{"compound": "zircon (ZrSiO₄)", "method": "the Bethe-Salpeter equation (on r²SCAN's bands)", "Eb^BSE (lowest singlet exciton) [eV]": 1.083, "ΔEST [meV]": 119.1, "splitting between the lowest singlet and the first non-dark singlet [meV]": 0.000}
{"compound": "Y3Ga5O12", "space_group": "Ia-3d", "system": "gap: G0W0", "method": "the Bethe-Salpeter equation (on r²SCAN's bands)", "Eb^BSE (lowest singlet exciton) [eV]": 0.308, "energy separation from S1 to the first bright excitonic state [meV]": 14, "splitting between the lowest singlet and the first non-dark singlet [meV]": 14, "first bright exciton's total oscillator strength [per nm³]": 1.30, "oscillator strength f of the lowest-energy bright exciton, maximized over light polarization [per nm³]": 1.3, "ΔEST [meV]": 27.5}
{"compound": "SrTiO3", "space_group": "Amm2", "method": "the Bethe-Salpeter equation (on r²SCAN's bands)", "Eb^BSE (lowest singlet exciton) [eV]": 0.239, "energy separation from S1 to the first bright excitonic state [meV]": 7, "splitting between the lowest singlet and the first non-dark singlet [meV]": 7, "first bright exciton's total oscillator strength [per nm³]": 0.96, "oscillator strength f of the lowest-energy bright exciton, maximized over light polarization [per nm³]": 2.9, "ΔEST [meV]": 14.1}
{"compound": "orthorhombic Dy₂ZnS₄", "space_group": "#62", "method": "the Bethe-Salpeter equation (on r²SCAN's bands)", "Eb^BSE (lowest singlet exciton) [eV]": 0.174, "splitting between the lowest singlet and the first non-dark singlet [meV]": 0.000}